Simulation summary

* CsCaInBr6 (#149), (11-20) surface plane, thickness t = 3.6 Å: r2SCAN+D4 E_surf 0.17 J/m²
* Ti4CoCu3 (I4mm): EAM (force field) atomic volume 14.7 A^3/atom
* Au2Zn3 (#164), Pd(Au), 1 of 18 replaced: DFT-PBEsol density of electronic states g(E) within roughly 0.4 eV on either side of the Fermi level 0.339 states/eV per atom
* GaS (#58), neutral Vac(S), supercell size: 64 atoms, chemical potential limit: S-rich: DFT-PBEsol formation energy E_f 2.58 eV
* Sr2Pd6Sn (#12): PET-OMat-S (machine-learned potential) Hill shear modulus 29.17 GPa, E_Hill 78.54 GPa, Voigt-Reuss-Hill Poisson ratio ν_VRH 0.346, longitudinal wave speed cL in a polycrystal 3.864 km/s, transverse elastic wave velocity in the polycrystal 1.874 km/s, ΘD (elastic) 228.3 K
* SiGe (C2), neutral Ge vacancy (site 3 of 3), 30-atom cell: DFT-PBEsol calculated gap between the highest occupied and lowest unoccupied levels 0.000 eV
* RbDyO2 (R-3m), (11-20) surface, 6.9 Å film: DFT-PBEsol density of electronic states g(E) within roughly 0.2 eV on either side of the Fermi level 1.248 states/eV per atom, spin polarisation in the vicinity of the Fermi level -99.99 %, largest single-site spin moment (m_max) 4.835 μB
* ZrGeSSe3 (#36), Y(Zr), 1 of 6 replaced: rVV10 substitutional energy -0.11 eV
* Ta3Mo2Fe (#123): PET-OMat-S (machine-learned potential) formation energy per atom -0.16 eV per atom
* Sr2TeBr2 (#166): SevenNet-l3i5+D3(BJ) (machine-learned potential) atomic volume 36.3 A^3/atom
* ZrPt2Se5Te (#8): DFT (LDA) (remark: doubtful: it includes the strain energy of another functional's geometry) formation energy per atom -0.60 eV per atom
* K2SnZrSe4 (#10), neutral Vac(Se) (next to 3 K, 1 Sn and 2 Zr), 32-atom supercell, elemental reference states: vdW-DF2 (remark: doubtful: it includes the strain energy of another functional's geometry) formation energy E_f 3.16 eV
* BaCuSi (#187), (11-20) surface plane, thickness t = 10.3 Å: DFT-PBEsol density of electronic states g(E) within roughly 0.2 eV on either side of the Fermi level 0.758 states/eV per atom
* RbCrVCl6, thin (11-20)-oriented layer, approx. thickness 9 Å, Br instead of the outermost Cl: DFT-HSE06 largest single-site spin moment (m_max) 3.326 μB
* ZrSe2I2 (#12), 2D sheet, 1 layer thick: r2SCAN+D3(BJ) conduction band minimum below the vacuum level 4.42 eV
* WAgCu, (100) film, about 11 Å thick, with Au for the outermost Ag: DFT-PBEsol ⟨dNN⟩ 2.572 Å, vertical distance between the top and bottom atoms 9.532 Å, nearest-neighbour distance from a substitution site to the rest of the slab 2.645 Å